{"formula": "BiSbTe2", "sg": "P3m1", "xc": "SevenNet-l3i5+D3(BJ) (machine-learned potential)", "atomic volume [A^3/atom]": 32.5}
{"formula": "In3AsSb2", "sg": "P3m1, trigonal", "xc": "DFT-PBEsol", "remark": "doubtful", "ρ_calc [g/cm3]": 5.652}